Calculated properties

TiIrP in P-62m, (10-10) surface, 21.5 Å film; r²SCAN; surface energy σ: 2.35 J m⁻²
Hf3Cr3AsP2 in P-62m; MACE-MPA-0 (machine-learned potential); bulk modulus: 174 GPa
monoclinic NbTi$_3$O$_8$ in C2/m, neutral oxygen-site vacancy (VO) (site 2 of 3), 36-site supercell, all Δμ = 0 relative to the elemental phases; r²SCAN; defect formation energy: 5.73 eV
Rh8Ni in I4/mmm, (110) surface, 22.5 Å film; HSE03; DOS within ~0.2 eV of E$_F$: 1.222 states/eV per atom